First-principles data

Within LDA, a 2D sheet of Cl4ORuTl (C2/m) (2-layer-thick film) is found to have a density of states within about 0.2 eV of the Fermi energy of 0.406 states/eV per atom.
The (100) surface plane of AlBaSnZn2 (I4mm) (slab thickness = 9.2 Å) was studied in PBEsol, where its density of states within about 0.2 eV of the Fermi energy equals 0.453 states/eV per atom.
Within HSE06, a film, in (110) orientation, of COTi2 (≈8 Å thick, Ti → V substitution at the outermost Ti sites) is found to have a density of states within about 0.2 eV of the Fermi energy of 0.165 states/eV per atom and a spin polarization near the Fermi level of 34.94 %.
Within PBEsol, the (110) surface plane of IrNiO4 (I4_1md) (slab thickness = 6.6 Å) is found to have a density of states within about 0.2 eV of the Fermi energy of 0.734 states/eV per atom and a spin polarization near the Fermi level of 4.50 %.
The (100) surface of BaZn2Bi2 (I4/mmm) (10.0 Å film) was studied in PBEsol, where its density of states within about 0.2 eV of the Fermi energy equals 0.231 states/eV per atom.
Hf5Rh4Zn (P4/mmm) was studied in HISS, where its density of states within about 0.2 eV of the Fermi energy equals 0.504 states/eV per atom.
Within r²SCAN+SOC, Ag5Sc4Zr (P4/mmm) is found to have a density of states within about 0.2 eV of the Fermi energy of 0.887 states/eV per atom.
The (110) surface plane of Heusler GaNbNi2 (slab thickness = 8.4 Å) was studied in vdW-DF-cx, where its density of states within about 0.2 eV of the Fermi energy equals 0.783 states/eV per atom.
A (10-10) film of Mg3Y2Au4 (about 8 Å thick (on the ordered crystal's own axes), with Cu for the outermost Au) was studied in HSE06, where its density of states within about 0.2 eV of the Fermi energy equals 0.393 states/eV per atom.
The (010) surface of Fe2Pt3Al (Cmmm) (11.7 Å film) was studied in HISS, where its density of states within about 0.2 eV of the Fermi energy equals 0.252 states/eV per atom, its spin polarization near the Fermi level equals -26.35 % and its largest local magnetic moment (spin contribution) equals 3.535 μB.
Within SOGGA, C3Hf4N (P4/mmm) is found to have a density of states within about 0.2 eV of the Fermi energy of 0.183 states/eV per atom.
Ba4Ca3Sr2 (C2/m) was studied in PBEsol, where its density of states within about 0.2 eV of the Fermi energy equals 1.440 states/eV per atom, its polycrystalline shear modulus in the Voigt-Reuss-Hill approximation equals 5.89 GPa, its Young's modulus (Voigt–Reuss–Hill average) equals 15.13 GPa, its ν (Hill average) equals 0.285, its longitudinal wave velocity of the polycrystalline aggregate equals 2.518 km/s and its transverse sound velocity v_t of the polycrystalline aggregate equals 1.381 km/s.